First-principles data

According to HSE, the (110) surface of Ti2Te (I4/mmm, tetragonal) (12.3 Å film) has a work function of 3.54 eV. According to mBEEF, a (110) thin film of CaSc4Pd5 (about 9 Å thick (on the ordered crystal's own axes)) has a work function of 3.47 eV. According to DFT-LDA, the (10-11) surface of ZrTa2Ir2Ga2 (R-3m, rhombohedral) (3.7 Å film) has a work function of 4.53 eV. At the HSE level, the (010) surface of Ta4Pd (Fmmm, orthorhombic) (9.0 Å film) shows a work function of 4.69 eV.